DFT results

| Compound | Space group | System | Functional | Remark | Result |
|---|---|---|---|---|---|
| β-Si₃N₄(0001) with surface densities of 6.0 nm⁻² for NH₂ and 6.0 nm⁻² for NH | - | band of the rock of CH3 bonded to Si (mixed with the bend of NH bonded to two Si; the 3rd highest in wavenumber of 3 such; 2 modes per cell) at the reacting site after the step N-H* + SiMe3Cl → N-SiMe3* + HCl, in-plane cell area of 1.5 nm² | r2SCAN+rVV10 | such values missed their lab check in r2SCAN+rVV10; the product may have lower forms; less sure, as it couples to atoms that were held | harmonic vibrational frequency (intensity-weighted average) 684 cm⁻¹; harmonic wavenumber after deuteration (H → D) 542 cm⁻¹ |
| OH-covered monoclinic HfO₂(-111) (2.3 terminal OH nm⁻², 2.3 bridging OH nm⁻²) | - | band of the torsion of OH bonded to Hf (mixed with the motion of the slab's own bonds; one mode per cell) at the reacting site before the step O-H* + WF6 → O-WF5* + HF, in-plane cell area of 1.3 nm² | GGA-PBEsol | such values missed their lab check in r2SCAN+rVV10; less sure, as it couples to atoms that were held | harmonic frequency ω 553 cm⁻¹ |
| alpha-quartz SiO₂ | No. 154 | carbon-lithium pair (C_Si–Liᵢ), charge 0, C1 symmetry, local vibrational mode: the 3rd highest of 3, in a phonon gap | RPBE at r2SCAN's lattice | its lab check passed, but had no case like this; may lie within the host's longitudinal optical band | harmonic frequency ω 860 cm⁻¹ |
| otherwise H-saturated Si(110) surface | - | band of the twist of SiH2 bonded to Cl and Ge (one mode per cell) at the reacting site after the step SiH2Cl2(g) → SiH2Cl* + Cl* (at two bonded surface atoms (bare Ge and bare Ge)), in-plane cell area of 1.3 nm² | rev-vdW-DF2 | the product may have lower forms | harmonic frequency ω 663 cm⁻¹ |